We ran r2SCAN meta-GGA on YMoAlC in P2_1/m, No. 11 and found that its formation energy is -0.37 eV/atom. When MoH2F8 in P2_1, No. 4 is calculated with r2SCAN+rVV10, the formation energy is -2.33 eV/atom. We ran r2SCAN meta-GGA on PdInF5 in C222_1, No. 20 and found that its formation energy is -2.19 eV/atom. We ran r2SCAN meta-GGA on LiV2Cr2Co2B12 in Immm, No. 71 and found that its formation energy is -0.47 eV/atom. We ran r2SCAN+U+rVV10 on CoMoF7 in P2_1/m, No. 11 and found that its formation energy is -2.49 eV/atom. When Na3CrO4 in Pnma, No. 62 is calculated with r2SCAN+U, the formation energy is -1.96 eV/atom. We ran r2SCAN meta-GGA on Mg6Ga2O9 in C2/m (no spin) and found that its formation energy is -2.71 eV/atom. We ran r2SCAN+rVV10 on vacancy-ordered double perovskite Cs2SnBr6 in Fm-3m and found that its formation energy is -1.46 eV/atom. When Zn4AsSe2I in I-42m, No. 121 is calculated with r2SCANh, the formation energy is -0.66 eV/atom. We ran r2SCAN meta-GGA on Nb6BiSb in Pm-3 and found that its formation energy is -0.20 eV/atom. We ran r2SCAN+U+rVV10 on Ni5O5·H2O in P-1, No. 2 and found that its formation energy is -1.16 eV/atom. When MgSe in I-43m is calculated with r2SCAN+rVV10, the formation energy is -1.30 eV/atom. In the lab, MgSe (phase not stated) shows a formation enthalpy of -272.9 kJ/mol, or -1.414 eV/atom. When Y5C in R-3m, No. 166 is calculated with r2SCAN meta-GGA, the formation energy is -0.21 eV/atom. When NaAgSn2F10·2H2O in P1, No. 1 is calculated with r2SCAN meta-GGA, the formation energy is -2.11 eV/atom. When K2ZnH2O in Cmcm, No. 63 is calculated with r2SCAN meta-GGA, the formation energy is -0.78 eV/atom. When Mg4Si2O7(OH)2·H2O in Imm2, No. 44 is calculated with r2SCAN+rVV10, the formation energy is -2.45 eV/atom.